formula	space group	case	functional	result
CdMg<sub>2</sub>Te<sub>3</sub>	Cc	-	HSE06+D3	theoretical electronic band gap 2.87 eV
BeCd<sub>3</sub>Se<sub>4</sub>	P-43m	neutral point defect V<sub>Se</sub>, μ_Se at the Se-rich limit	r²SCAN+rVV10	energy of formation 2.42 eV
Ca2ScPt7As3	I-4m2	-	r²SCAN+rVV10	formation energy -0.99 eV atom⁻¹
Rb<sub>2</sub>Se<sub>2</sub>	P-62m	-	r2SCAN	mean atomic volume 39.4 Å³/atom